According to r2SCANh, silicon(IV) oxide in P1, No. 1 has a calculated widest gap near the Fermi level of 7.387 eV and a calculated gap between filled and empty levels of 7.387 eV. When SiO2 (amorphous) is measured, the band gap is 8.9 eV (approximate).
At the DFT-LDA level, Zn6CdTe7 in R3m, No. 160 shows a calculated widest gap near the Fermi level of 0.944 eV and a calculated gap between filled and empty levels of 0.944 eV.